We ran r2SCAN with HSE06 band edges on the Br_Se defect in rock-salt MgSe (in the growth that favours it most) (remark: further charges may be stable) and found that its ΔH_f (E_F = E_VBM + E_g/2) is -0.52 eV.

We ran HSE06 on the N_O–Al_Ge complex in rutile GeO2 (P42/mnm, No. 136) (remark: Al_Ge–N_O(+4) may not be converged) and found that its total magnetic moment in charge state +4 is 0 μ_B.

We ran r2SCAN+rVV10 with HSE06 band edges on the V_Ge defect in MgGeTe2 (R-3m, No. 166) (in the growth that favours it most) (remark: further charges may be stable; Its formation energy is below zero at every Fermi level, so either the crystal takes up this defect in bulk, or a competing phase that would limit it isn't listed) and found that its ΔH_f (E_F = E_VBM + E_g/2) is -0.78 eV.

When the VSr2N3 (0 1 0) surface (C2/c, No. 15) (2 Sr termination above 2 N, from the bulk band edges) is calculated with HSE06, the electron affinity is 0.18 eV.